DFT results

Formula  System  Method  Remark  C_Q(⁶⁷Zn) [MHz]
amorphous InGaZnO4  Zn atom (bonded to 5 O; to 4 O without the defect; 2.71 Å from the defect) at interstitial H (charge +1; as a hydroxyl; nearest metals Zn at 2.2 Å, Zn at 2.4 Å, Zn at 2.7 Å, In at 2.7 Å and In at 2.9 Å)  LAK on r2SCAN geometries  such values missed their lab check; a learned potential made the glass  -13.4